Relaxed structures from a DFT study of a Ge vacancy near the interface of HfO2/SiO2 on Si0.5Ge0.5(001) strained to Si

They can include metastable forms and reference structures, such as a clean host or a free molecule. Learned potentials proposed many of the starting structures, and made any amorphous part.

A periodic cell (Ge39H4Hf33O130Si82, charge -3, net moment 1 μB), relaxed in r2SCAN:
288
Lattice="10.8885 0 0 0 10.8885 0 1.0953 -0.3708 38.3968" pbc="T T T"
O 8.3 8.127 0.035
Si 4.027 3.866 0.18
Si 9.451 9.273 0.153
Si 4.028 9.437 0.248
Si 1.592 1.743 0.286
Si 1.961 7.057 0.258
Si 7.471 1.808 0.447
Si 7.202 6.973 0.359
Si 9.102 3.617 0.454
Si 2.825 0.093 1.51
Si 0.191 8.11 1.453
Si 8.464 0.042 1.587
Si 5.634 2.754 1.56
Si 3.015 5.492 1.594
Ge 5.593 8.224 1.55
Ge 0.064 2.799 1.687
Si 8.294 5.416 1.694
Si 4.242 1.384 2.929
Ge 1.529 9.52 2.903
Ge 1.538 4.201 2.997
Si 9.746 6.795 2.955
Ge 7.005 9.601 2.966
Ge 9.739 1.323 3.125
Ge 6.916 4.097 3.086
Ge 4.306 6.841 3.054
Si 2.903 2.748 4.325
Si 8.371 8.17 4.324
Si 5.572 0.03 4.365
Si 8.343 2.737 4.442
Si 0.159 5.499 4.428
Si 2.904 8.224 4.381
Ge 5.622 5.488 4.529
Ge 0.243 10.842 4.471
Ge 1.601 1.415 5.827
Ge 6.964 1.361 5.788
Ge 4.169 4.086 5.826
Si 9.706 4.109 5.811
Ge 1.553 6.85 5.792
Ge 9.668 9.508 5.814
Si 4.263 9.553 5.795
Ge 7.054 6.88 5.862
Si 2.941 0.023 7.217
Si 8.331 0.014 7.2
Si 11.046 2.744 7.21
Ge 5.616 2.757 7.217
Si 2.905 5.519 7.228
Si 8.388 5.452 7.236
Si 5.599 8.211 7.229
Ge 11.037 8.152 7.254
Si 9.681 1.373 8.581
Ge 1.544 4.126 8.598
Si 4.328 6.764 8.629
Ge 7.067 9.491 8.635
Ge 1.554 9.563 8.621
Ge 4.252 1.394 8.655
Ge 6.923 4.188 8.65
Ge 9.597 6.882 8.713
Ge 5.689 0.015 10.03
Si 10.959 -0.033 9.987
Si 8.3 2.732 9.954
Si 2.968 2.856 10.037
Ge 11.04 5.489 10.046
Si 2.961 8.15 9.958
Si 5.842 5.724 10.161
Si 8.056 7.963 10.232
Ge 1.535 1.377 11.203
Si 9.579 9.47 11.341
Si 4.388 4.228 11.364
Ge 9.475 4.221 11.376
Ge 1.581 6.871 11.429
Ge 4.438 9.37 11.39
Ge 7.024 1.409 11.505
Si 2.971 0.038 12.62
Ge 10.977 2.71 12.679
Ge 7.925 5.792 12.735
Si 3.005 5.523 12.787
Ge 5.999 7.865 12.799
Si 10.997 8.217 12.755
Si 8.341 -0.073 12.871
Si 5.612 2.811 12.857
Ge 1.533 4.116 13.972
Ge 1.59 9.612 13.99
Si 4.242 1.337 14.113
Si 9.624 6.869 14.129
Ge 9.706 1.308 14.222
Si 6.934 4.167 14.274
Ge 4.272 6.893 14.317
Ge 7.029 9.486 14.422
Si 2.611 2.529 15.322
Si 10.839 5.248 15.281
Si 8.647 3.027 15.431
Si 5.051 10.429 15.433
Si 0.534 0.214 15.466
Si 3.262 8.782 15.454
Si 5.851 5.753 15.646
Si 8.246 7.858 15.778
O 1.548 1.423 15.903
O 9.787 4.122 15.921
O 7.063 6.767 16.097
H 0.669 5.91 16.397
O 3.08 3.323 16.678
H 5.317 -0.03 16.841
O 8.096 2.284 16.792
O 11.21 10.275 16.881
O 2.504 8.673 16.956
O 5.152 5.395 17.082
O 8.915 8.083 17.287
Si 1.302 9.362 17.812
Si 2.598 3.377 18.216
Si 7.865 2.718 18.322
O 10.041 5.912 18.339
O 6.462 3.523 18.367
O 1.076 3.977 18.353
Si 5.308 4.647 18.481
Si 9.811 7.507 18.508
O 11.253 8.241 18.518
O 2.677 1.887 18.823
O 9.245 3.459 18.799
Si 10.518 4.482 18.945
O 3.808 4.2 18.951
O 1.98 10.243 18.997
O 7.547 1.445 19.249
O 5.909 5.603 19.65
Si 2.086 0.758 19.791
O 9.059 7.761 19.961
O 0.591 1.28 20.189
O 6.713 10.053 20.298
O 10.752 4.699 20.526
Si 7.585 0.525 20.561
O 9.177 0.221 20.787
O 2.973 0.597 21.131
Si 6.405 5.181 21.134
Si 10.438 1.021 21.372
O 7.851 4.512 21.371
Si 9.227 7.985 21.559
Hf 6.03 8.788 21.629
O 5.313 4.137 21.768
O 7.118 1.209 21.942
O 6.422 6.643 21.855
O 3.277 5.744 21.991
O 10.385 8.944 21.972
Hf 9.734 4.45 22.13
O 4.176 8.212 22.133
O 10.066 2.401 22.216
O 9.343 6.56 22.389
O 7.885 8.557 22.381
O 2.857 3.145 22.455
Si 3.913 4.35 22.511
O 1.592 7.701 22.477
O 11.132 0.283 22.641
Si 3.058 7.183 22.681
O 5.43 10.261 22.881
Hf 3.172 1.031 23.039
O 11.302 4.804 23.445
Hf 0.75 9.239 23.464
O 2.655 9.967 23.601
Hf 7.61 6.631 23.67
Hf 6.618 0.843 23.839
O 4.902 1.917 23.832
O 1.649 1.803 24.058
O 6.487 4.998 24.147
O 3.876 4.562 24.174
Hf 10.48 1.536 24.276
O 8.454 1.979 24.325
O 8.88 4.862 24.27
O 3.399 7.196 24.343
O 5.913 7.615 24.364
Hf 1.86 3.83 24.476
Hf 4.489 9.209 24.477
Hf 10.456 6.038 25.037
O 11.498 7.842 24.992
O 8.782 7.46 25.09
O 10.707 10.608 25.056
O 6.319 10.135 25.173
Hf 7.522 3.599 25.337
Hf 5.062 5.925 25.312
O 3.827 0.289 25.435
O 11.033 3.058 25.568
O 1.416 5.484 25.741
O 6.565 1.704 25.801
Hf 4.534 2.241 25.98
O 2.716 3.047 26.21
O 5.604 4.022 26.279
O 3.72 8.714 26.328
Hf 2.169 7.311 26.353
O 6.749 6.276 26.622
O 3.777 6.011 26.833
O 9.868 5.992 26.918
O 8.647 9.781 26.854
Hf 6.709 -0.26 27.094
Hf 8.366 7.639 27.102
Hf 10.553 10.409 27.116
O 1.562 0.773 27.23
O 8.027 3.759 27.222
O 1.34 9.124 27.222
Hf 3.158 10.443 27.271
O 9.997 1.451 27.36
Hf 0.997 2.687 27.48
O 4.679 1.158 27.702
O 6.708 8.716 27.914
Hf 6.565 4.97 28.212
O 10.043 7.949 28.33
O 1.954 6.882 28.401
O 7.281 1.161 28.482
O 10.428 3.902 28.526
Hf 8.903 2.481 28.678
O 2.288 3.782 28.652
Hf 3.44 5.47 28.83
O 4.942 3.808 28.859
O 8.097 6.166 28.872
Hf 10.027 5.852 29.046
O 5.256 6.458 29.154
O 10.655 10.338 29.207
Hf 0.879 8.523 29.314
O 2.805 9.716 29.251
Hf 5.621 1.951 29.481
O 0.955 1.876 29.703
O 7.337 3.481 29.714
Hf 5.807 8.383 29.672
O 5.453 10.528 29.932
O 3.78 1.544 30.255
O 11.095 6.947 30.449
Hf 2.386 2.982 30.534
O 9.293 1.875 30.584
O 2.914 5.137 30.712
O 7.393 8.21 30.705
Hf 10.925 0.495 30.911
Hf 3.674 10.401 30.861
O 9.574 4.661 31.069
O 4.477 8.524 31.242
O 0.914 9.372 31.234
O 5.882 2.55 31.565
Hf 7.954 3.257 31.699
O 1.979 0.864 31.934
O 1.088 3.697 31.996
Si 10.605 4.506 32.291
Si 7.726 8.42 32.265
O 3.53 3.405 32.407
O 7.115 4.951 32.398
O 9.187 7.86 32.537
Hf 11.178 7.876 32.471
O 9.906 0.12 32.615
O 2.422 7.233 32.581
O 7.485 9.972 32.633
Si 4.865 2.628 32.838
Hf 2.536 5.203 32.785
O 7.827 1.726 32.948
O 11.258 5.821 32.955
O 3.248 9.857 33.042
O 6.529 7.609 33.103
Si 8.428 0.268 33.245
O 4.294 1.139 33.205
Si 2.78 0.493 33.32
O 4.757 5.957 33.26
Hf 4.089 7.968 33.274
O 9.792 3.587 33.391
Si 6.406 5.951 33.416
O 5.463 3.341 34.182
O 11.21 8.733 34.264
O 1.952 0.795 34.636
O 2.471 5.217 34.747
O 7.21 5.843 34.833
O 8.273 0.083 34.868
Si 10.005 3.442 35.052
O 3.449 7.629 35.14
O 11.53 2.889 35.395
O 8.802 2.522 35.578
O 3.505 2.559 35.649
O 9.668 4.926 35.58
O 9.28 7.473 35.569
Si 5.131 2.818 35.711
Si 10.777 8.15 35.699
O 6.209 1.582 35.834
Si 1.979 1.965 35.77
Si 8.513 6.063 35.795
Si 2.474 6.469 35.77
Si 7.821 1.255 35.885
O 11.85 6.99 36.046
O 10.834 9.222 36.947
O 5.463 3.808 36.962
O 1.89 1.256 37.22
O 2.889 5.896 37.232
O 7.902 5.967 37.293
O 8.152 0.79 37.382
H 5.725 9.612 37.396
H 10.659 3.65 37.507
O 4.002 7.95 38.212
O 3.935 2.383 38.39

A periodic cell (Ge39H4Hf33O130Si82, charge -3, net moment 1 μB), relaxed in r2SCAN:
288
Lattice="10.8885 0 0 0 10.8885 0 1.0953 -0.3708 38.3968" pbc="T T T"
O 2.851 2.722 0.014
O 8.315 8.098 0.058
Si 4.039 3.834 0.186
Si 9.465 9.245 0.159
Si 1.601 1.713 0.293
Si 1.976 7.029 0.256
Si 4.042 9.412 0.268
Si 7.483 1.777 0.448
Si 7.214 6.943 0.366
Si 9.116 3.585 0.465
Si 2.832 0.065 1.529
Si 0.205 8.078 1.459
Si 8.473 0.012 1.594
Si 5.646 2.718 1.568
Si 3.023 5.46 1.598
Ge 5.605 8.192 1.567
Ge 0.074 2.763 1.703
Si 8.305 5.382 1.703
Si 4.253 1.353 2.946
Ge 1.538 9.485 2.919
Ge 1.551 4.167 3.01
Si 9.761 6.762 2.963
Ge 7.018 9.571 2.98
Ge 9.746 1.287 3.14
Ge 6.929 4.057 3.096
Ge 4.315 6.803 3.064
Si 2.914 2.715 4.344
Si 8.385 8.136 4.333
Si 5.582 -0.006 4.383
Si 0.166 5.463 4.442
Si 2.919 8.188 4.393
Si 8.351 2.699 4.46
Ge 5.633 5.447 4.537
Ge 0.25 10.807 4.489
Ge 6.972 1.323 5.813
Ge 1.608 1.38 5.843
Ge 4.191 4.051 5.845
Si 9.714 4.072 5.829
Ge 1.569 6.812 5.803
Si 4.269 9.517 5.814
Ge 9.67 9.469 5.833
Ge 7.066 6.843 5.867
Si 2.949 -0.012 7.233
Si 8.343 -0.022 7.229
Ge 5.607 2.698 7.248
Si 11.053 2.71 7.226
Si 2.902 5.464 7.241
Si 5.614 8.166 7.236
Si 8.387 5.417 7.252
Ge 11.068 8.13 7.259
Si 9.681 1.349 8.604
Ge 1.561 4.075 8.623
Si 4.282 6.776 8.631
Ge 1.563 9.534 8.647
Ge 4.254 1.334 8.697
Ge 6.987 4.082 8.666
Ge 9.698 6.778 8.703
Ge 7.011 9.496 8.657
Si 10.991 -0.025 9.994
Si 8.331 2.663 10.035
Si 2.955 8.146 10.012
Ge 5.688 0.008 10.111
Si 2.947 2.779 10.066
Si 5.578 5.41 10.075
Ge 11.09 5.408 10.104
Si 8.339 8.136 10.116
Ge 1.524 1.342 11.303
Ge 9.604 4.078 11.446
Ge 7.017 6.676 11.505
Ge 1.611 6.833 11.469
Ge 4.307 9.469 11.466
Si 9.662 9.558 11.47
Ge 6.969 1.431 11.598
Si 4.337 4.022 11.55
Si 2.933 0.069 12.698
Ge 10.977 2.615 12.755
Si 11.046 8.2 12.787
Si 2.982 5.451 12.863
Ge 5.687 8.088 12.949
Si 8.323 -0.014 12.965
Si 8.2 5.212 13.021
Si 5.815 2.925 13.116
Ge 1.471 4.076 14.05
Si 9.645 6.835 14.041
Si 4.278 1.358 14.124
Ge 1.566 9.61 14.055
Ge 9.492 1.525 14.372
Ge 4.388 6.65 14.432
Ge 7.011 9.505 14.492
Si 2.62 2.504 15.342
Si 10.787 5.298 15.318
Si 8.135 3.625 15.382
Si 11.32 0.277 15.525
Si 3.28 8.695 15.512
Si 5.014 10.431 15.49
Si 6.283 5.347 15.663
Si 8.285 7.806 15.729
O 1.536 1.413 15.929
O 9.562 4.35 15.927
O 7.155 6.687 16.081
H 0.664 5.92 16.425
O 7.771 2.647 16.719
O 3.09 3.314 16.687
H 5.239 -0.025 16.903
O 11.184 10.29 16.923
O 5.406 5.117 17.05
O 2.484 8.657 16.99
O 8.972 8.084 17.226
Si 1.29 9.375 17.834
Si 2.585 3.409 18.212
Si 7.805 2.738 18.32
O 1.049 3.977 18.317
O 10.027 5.922 18.358
Si 5.323 4.599 18.549
Si 9.81 7.518 18.495
O 11.25 8.257 18.554
O 6.4 3.412 18.802
O 9.224 3.445 18.763
O 2.689 1.934 18.855
O 3.766 4.285 18.934
Si 10.491 4.471 18.921
O 1.996 10.27 18.992
O 7.687 1.314 19.08
O 5.875 5.679 19.644
Si 2.086 0.783 19.787
O 9.037 7.787 19.94
O 0.583 1.287 20.174
O 6.727 10.04 20.248
Si 7.604 0.516 20.478
O 10.742 4.668 20.504
O 9.178 0.207 20.815
O 2.967 0.606 21.128
Si 6.403 5.203 21.108
Si 10.441 1.024 21.364
O 7.854 4.546 21.362
Si 9.229 7.998 21.539
Hf 6.045 8.789 21.586
O 5.318 4.154 21.749
O 7.089 1.242 21.831
O 6.421 6.655 21.856
O 3.289 5.756 21.987
O 10.396 8.945 21.957
Hf 9.734 4.457 22.113
O 10.073 2.405 22.209
O 4.199 8.227 22.184
O 2.857 3.162 22.446
O 9.348 6.572 22.369
O 7.887 8.572 22.364
Si 3.922 4.359 22.5
O 1.608 7.713 22.467
O 11.151 0.292 22.629
Si 3.069 7.188 22.687
O 5.454 10.268 22.833
Hf 3.165 1.041 23.028
O 11.307 4.817 23.43
Hf 0.758 9.247 23.448
O 2.662 9.978 23.594
Hf 7.617 6.631 23.653
Hf 6.624 0.871 23.753
O 4.905 1.926 23.792
O 1.65 1.819 24.05
O 6.495 4.998 24.143
O 3.889 4.562 24.166
Hf 10.485 1.547 24.259
O 8.455 1.988 24.281
O 8.887 4.869 24.258
O 3.403 7.189 24.348
O 5.927 7.612 24.377
Hf 4.513 9.211 24.436
Hf 1.865 3.844 24.46
Hf 10.465 6.045 25.023
O 11.506 7.85 24.979
O 10.716 10.618 25.04
O 8.789 7.46 25.078
O 6.34 10.159 25.112
Hf 7.532 3.601 25.325
Hf 5.074 5.927 25.309
O 3.842 0.305 25.414
O 11.033 3.069 25.556
O 1.423 5.493 25.73
O 6.569 1.711 25.757
Hf 4.543 2.25 25.954
O 2.722 3.055 26.194
O 5.616 4.025 26.281
Hf 2.184 7.321 26.335
O 3.735 8.73 26.299
O 6.761 6.277 26.624
O 3.787 6.018 26.829
O 8.67 9.776 26.827
O 9.874 5.991 26.907
Hf 6.751 -0.25 27.029
Hf 8.376 7.636 27.088
Hf 10.575 10.412 27.096
O 1.572 0.778 27.215
O 8.035 3.756 27.213
O 1.355 9.128 27.208
Hf 3.178 10.455 27.246
O 10.007 1.451 27.345
Hf 1.006 2.694 27.46
O 4.667 1.186 27.688
O 6.723 8.732 27.893
Hf 6.574 4.968 28.207
O 10.055 7.946 28.321
O 7.281 1.161 28.447
O 1.964 6.887 28.389
O 10.434 3.899 28.518
O 2.293 3.789 28.642
Hf 8.909 2.476 28.661
Hf 3.451 5.477 28.821
O 4.949 3.817 28.866
O 8.109 6.159 28.872
Hf 10.039 5.852 29.031
O 5.266 6.471 29.144
O 2.824 9.715 29.231
O 10.669 10.337 29.192
Hf 0.892 8.521 29.298
Hf 5.624 1.942 29.463
Hf 5.82 8.399 29.65
O 0.965 1.876 29.699
O 7.344 3.469 29.706
O 5.456 10.539 29.93
O 3.785 1.544 30.252
O 11.105 6.946 30.442
Hf 2.398 2.986 30.52
O 9.296 1.861 30.57
O 2.919 5.143 30.705
O 7.401 8.219 30.692
Hf 3.674 10.399 30.849
Hf 10.935 0.493 30.896
O 9.585 4.645 31.075
O 4.492 8.527 31.234
O 0.935 9.369 31.221
O 5.895 2.535 31.562
Hf 7.964 3.245 31.685
O 1.988 0.857 31.933
O 1.105 3.693 31.995
Si 10.62 4.498 32.293
Si 7.738 8.419 32.252
O 3.548 3.407 32.397
O 7.13 4.937 32.402
O 9.2 7.861 32.525
Hf 11.19 7.872 32.455
O 9.921 0.11 32.606
O 2.435 7.23 32.575
O 7.496 9.969 32.63
Si 4.878 2.622 32.832
Hf 2.55 5.199 32.774
O 11.27 5.819 32.95
O 7.85 1.724 32.951
O 3.26 9.851 33.042
O 6.548 7.601 33.094
Si 8.446 0.262 33.238
O 4.299 1.139 33.211
Si 2.789 0.487 33.317
O 4.773 5.953 33.255
Hf 4.104 7.965 33.259
O 9.82 3.578 33.403
Si 6.422 5.945 33.411
O 5.471 3.329 34.184
O 11.22 8.715 34.263
O 1.963 0.784 34.638
O 2.487 5.206 34.741
O 7.223 5.837 34.834
O 8.296 0.072 34.863
Si 10.024 3.43 35.059
O 3.468 7.621 35.135
O 11.547 2.877 35.416
O 8.825 2.507 35.591
O 9.681 4.911 35.597
O 9.295 7.457 35.581
O 3.521 2.539 35.666
Si 5.147 2.799 35.709
Si 10.794 8.131 35.697
O 6.229 1.567 35.834
Si 1.994 1.947 35.776
Si 8.524 6.048 35.799
Si 2.495 6.459 35.761
Si 7.842 1.24 35.882
O 11.871 6.978 36.051
O 5.476 3.779 36.974
O 10.844 9.197 36.956
O 1.904 1.232 37.227
O 2.911 5.881 37.226
O 7.911 5.95 37.299
O 8.166 0.767 37.381
H 5.746 9.593 37.422
H 10.682 3.623 37.523
O 4.018 7.927 38.229

A periodic cell (Ge39H4Hf33O130Si82, charge -3, net moment 1 μB), relaxed in r2SCAN:
288
Lattice="10.8885 0 0 0 10.8885 0 1.0953 -0.3708 38.3968" pbc="T T T"
O 8.387 7.963 0.053
Si 4.069 3.733 0.183
Si 2.008 6.938 0.249
Si 9.499 9.149 0.169
Si 1.636 1.613 0.273
Si 4.099 9.302 0.281
Si 7.512 1.678 0.437
Si 7.25 6.845 0.37
Si 9.155 3.472 0.473
Si 0.249 7.978 1.462
Si 2.869 10.84 1.522
Si 5.682 2.61 1.564
Si 3.048 5.345 1.583
Ge 5.656 8.081 1.586
Si 8.497 10.789 1.585
Ge 0.12 2.645 1.704
Si 8.332 5.263 1.706
Si 4.307 1.228 2.94
Ge 1.602 9.354 2.927
Ge 1.607 4.037 3.011
Si 9.81 6.631 2.954
Ge 7.078 9.446 2.992
Ge 9.803 1.143 3.127
Ge 6.977 3.914 3.107
Ge 4.373 6.654 3.051
Si 2.974 2.581 4.345
Si 8.443 7.997 4.334
Si 0.219 5.325 4.435
Si 2.988 8.032 4.386
Si 5.641 10.752 4.382
Si 8.416 2.547 4.455
Ge 5.672 5.294 4.547
Ge 0.301 10.662 4.494
Ge 1.68 1.231 5.837
Ge 7.058 1.156 5.82
Si 9.786 3.912 5.817
Ge 1.643 6.649 5.798
Ge 9.744 9.298 5.847
Si 4.348 9.356 5.797
Ge 4.237 3.896 5.877
Ge 7.129 6.682 5.858
Si 0.233 2.546 7.224
Ge 5.699 2.54 7.24
Si 8.477 5.264 7.232
Si 5.682 8 7.232
Si 3.021 10.697 7.202
Si 2.929 5.296 7.284
Ge 0.274 7.962 7.266
Si 8.422 10.682 7.252
Ge 4.364 1.115 8.643
Si 9.788 1.161 8.607
Ge 7.086 3.934 8.638
Si 4.32 6.641 8.628
Ge 1.575 3.893 8.687
Ge 9.824 6.575 8.701
Ge 7.128 9.255 8.676
Ge 1.648 9.377 8.65
Si 3.028 2.523 9.988
Si 8.448 2.505 9.986
Si 5.682 5.301 10.003
Si 11.098 10.675 10.034
Si 8.493 7.89 10.141
Si 2.985 7.984 10.054
Ge 5.757 10.638 10.077
Ge 11.087 5.202 10.241
Ge 1.69 1.108 11.337
Si 4.394 3.853 11.333
Ge 7.11 1.187 11.451
Ge 7.148 6.434 11.55
Ge 4.395 9.264 11.505
Si 9.826 9.316 11.523
Ge 9.534 3.847 11.613
Ge 1.652 6.674 11.559
Ge 11.162 2.462 12.712
Si 3.12 -0.092 12.807
Si 5.946 2.785 12.787
Si 3.18 5.262 12.757
Si 8.463 10.712 12.878
Ge 5.821 7.908 12.961
Si 11.089 7.964 13.026
Si 7.752 4.62 13.302
Ge 1.597 4.025 13.975
Si 4.46 1.409 14.126
Ge 5.121 5.843 14.054
Si 9.416 6.608 14.161
Ge 9.818 1.187 14.289
Ge 1.867 9.339 14.252
Ge 7.084 9.483 14.406
Si 8.734 3.161 15.225
Si 2.744 2.518 15.335
Si 10.918 5.241 15.269
Si 0.7 0.112 15.557
Si 5.252 10.588 15.55
Si 8.115 7.822 15.813
O 1.748 1.327 15.867
O 9.957 4.03 15.921
Si 3.607 8.836 15.985
Si 5.065 6.902 16.121
H 0.842 5.864 16.347
O 6.682 7.2 16.37
O 7.865 2.603 16.523
O 3.123 3.323 16.72
H 5.739 0.221 16.865
O 11.287 10.38 17.054
O 8.925 8.116 17.242
O 4.673 5.958 17.401
O 2.673 8.961 17.369
Si 7.665 2.96 18.095
O 6.314 3.874 18.074
Si 1.304 9.483 18.065
Si 2.552 3.371 18.232
O 10.059 5.952 18.233
O 1.008 3.938 18.31
Si 5.117 4.884 18.501
Si 9.806 7.532 18.463
O 9.096 3.567 18.635
O 11.244 8.265 18.561
O 2.63 1.875 18.835
Si 10.439 4.494 18.839
O 3.714 4.22 19.017
O 7.283 1.716 19.082
O 1.77 10.319 19.369
O 5.818 5.681 19.727
O 9.002 7.742 19.903
Si 2.048 0.902 19.972
O 6.678 10.236 20.195
Si 7.482 0.771 20.391
O 0.609 1.558 20.367
O 10.632 4.709 20.431
O 9.103 0.549 20.531
Si 6.357 5.287 21.189
O 2.989 0.792 21.266
Si 10.304 1.217 21.365
O 7.82 4.669 21.436
Si 9.225 8.075 21.475
Hf 6.036 8.932 21.521
O 7.074 1.369 21.837
O 5.292 4.234 21.843
O 10.418 9.034 21.762
O 6.374 6.777 21.868
O 3.299 5.865 22.012
Hf 9.74 4.593 22.119
O 4.184 8.353 22.212
O 9.949 2.56 22.264
O 7.884 8.69 22.276
O 9.355 6.706 22.402
O 1.575 7.805 22.43
O 2.805 3.291 22.522
Si 3.888 4.466 22.569
O 10.792 0.351 22.654
Si 3.037 7.302 22.676
O 5.494 10.34 22.818
Hf 3.14 1.226 23.204
Hf 0.68 9.348 23.371
O 11.294 4.918 23.457
Hf 7.585 6.747 23.633
O 2.55 10.077 23.561
Hf 6.621 0.969 23.748
O 5.013 2.091 23.768
O 1.448 1.908 23.995
O 3.858 4.682 24.233
O 6.46 5.136 24.156
Hf 10.362 1.631 24.292
O 8.362 2.106 24.299
O 8.844 4.984 24.27
O 3.352 7.318 24.35
O 5.894 7.73 24.386
Hf 4.449 9.307 24.36
Hf 1.841 3.867 24.53
O 11.457 7.94 24.914
Hf 10.438 6.134 25.018
O 10.619 -0.205 25.054
O 8.723 7.578 25.092
O 6.181 10.279 25.152
O 3.691 0.48 25.281
Hf 7.469 3.715 25.322
Hf 5.042 6.064 25.317
O 10.944 3.185 25.602
O 6.537 1.793 25.814
Hf 4.463 2.387 25.842
O 1.371 5.608 25.779
O 2.629 3.131 26.322
O 5.577 4.16 26.292
Hf 2.143 7.446 26.289
O 3.697 8.918 26.281
O 6.688 6.403 26.661
O 3.749 6.17 26.831
O 8.55 9.891 26.818
O 9.78 6.114 26.91
Hf 6.74 -0.1 27.008
Hf 8.275 7.716 27.072
Hf 10.486 10.491 27.083
O 1.413 0.866 27.155
O 7.976 3.861 27.216
O 1.256 9.212 27.162
Hf 3.022 10.623 27.157
O 9.883 1.528 27.343
Hf 0.899 2.809 27.48
O 4.67 0.989 27.61
O 6.454 8.945 27.848
Hf 6.48 5.016 28.202
O 9.95 8.076 28.311
O 1.917 7.011 28.372
O 7.224 1.235 28.482
O 10.338 4.004 28.525
Hf 8.833 2.581 28.664
O 2.156 3.947 28.67
O 4.849 3.805 28.816
Hf 3.354 5.585 28.797
O 8.012 6.263 28.865
Hf 9.937 5.957 29.018
O 2.765 9.816 29.131
O 5.206 6.503 29.154
O 10.617 10.429 29.188
Hf 11.716 8.607 29.264
Hf 5.544 1.975 29.455
O 0.92 1.964 29.668
O 7.263 3.556 29.706
Hf 5.752 8.438 29.672
O 5.378 10.575 29.966
O 3.693 1.583 30.184
O 11.037 7.032 30.41
Hf 2.362 3.074 30.493
O 9.254 1.946 30.562
O 2.925 5.225 30.705
O 7.364 8.281 30.664
Hf 3.57 10.432 30.804
Hf 10.895 0.578 30.875
O 9.517 4.709 31.09
O 4.389 8.547 31.19
O 0.949 9.433 31.187
O 5.842 2.548 31.536
Hf 7.911 3.295 31.677
O 1.94 0.914 31.915
O 1.066 3.764 31.957
Si 7.704 8.473 32.228
Si 10.573 4.551 32.288
O 3.515 3.452 32.371
O 7.073 4.973 32.398
Hf 11.163 7.936 32.434
O 9.17 7.93 32.497
O 9.878 0.141 32.562
O 2.387 7.278 32.578
O 7.445 10.021 32.597
Si 4.833 2.653 32.818
Hf 2.511 5.247 32.755
O 7.816 1.768 32.939
O 11.228 5.879 32.929
O 3.209 9.888 33.014
O 6.518 7.647 33.068
Si 8.408 0.301 33.208
O 4.25 1.174 33.188
Si 2.744 0.524 33.293
O 4.739 6.007 33.252
Hf 4.053 8.01 33.258
O 9.817 3.6 33.402
Si 6.386 5.995 33.407
O 5.441 3.337 34.173
O 11.189 8.729 34.262
O 1.925 0.798 34.62
O 2.47 5.208 34.715
O 8.292 0.08 34.827
O 7.198 5.876 34.822
Si 10.019 3.435 35.058
O 3.435 7.632 35.128
O 11.541 2.884 35.423
O 8.823 2.502 35.586
O 9.662 4.912 35.592
O 9.273 7.456 35.577
O 3.51 2.53 35.659
Si 5.139 2.782 35.697
Si 2.477 6.449 35.749
Si 10.776 8.119 35.692
O 6.229 1.553 35.801
Si 1.983 1.941 35.778
Si 8.503 6.047 35.795
Si 7.842 1.23 35.868
O 11.85 6.957 36.024
O 5.483 3.735 36.976
O 10.847 9.156 36.971
O 1.915 1.19 37.211
O 2.898 5.839 37.197
O 7.897 5.909 37.292
O 8.173 0.723 37.353
H 5.816 9.479 37.44
H 10.712 3.52 37.532
O 4.086 7.809 38.231
O 4.005 2.222 38.384
